HfHg [P4/nmm] was studied in isotropic Eliashberg theory in r2SCAN, where its superconducting temperature by isotropic Eliashberg theory in r2SCAN equals 4.3 K.

TiZn2In [P4/mmm] was studied in isotropic Eliashberg theory in r2SCAN, where its superconducting temperature by isotropic Eliashberg theory in r2SCAN equals 0.0 K.